## YPaO4 (I41/amd)
DFT-r2SCAN results
atomic volume: 13 Å³ per atom

## CoRu (Pmma)
DFT-r2SCAN results
maximum atomic magnetic moment μ_max: 1.68 μ_B
spontaneous magnetization: 0.00 T
magnitude of the spin polarisation P at the Fermi energy: 0.00 %
energy advantage of parallel spin alignment over the best alternative arrangement: -28 meV per magnetic atom

## Al2TeO6 (P321)
DFT-r2SCAN results
rigidity modulus: 130 GPa
Young's modulus (Y): 324 GPa

## Sc2GaTe (P63/mmc)
DFT-r2SCAN results
total magnetic moment per atom: 0.0 μ_B/atom

## Sc8HfB12N2F (R3m)
DFT-r2SCAN results
formation energy: -1.3 eV per atom

## TiSn4Ge3O12 (R-3)
DFT-r2SCAN results
mass per unit volume: 4.96 g/cm3
energy above the convex hull of competing phases: 11 meV atom⁻¹
cohesive energy: 5.05 eV per atom

## Cs3InO3 (C2/m), (11-1) surface
RPBE results
remark: relaxed again to a volume 13% larger than its try's
adsorption energy of atomic hydrogen at the GGA-RPBE level: -0.01 eV

## ZnIn6Al2SnN10 (P21)
DFT-r2SCAN results
rigidity modulus: 71 GPa
Young's modulus (Y): 184 GPa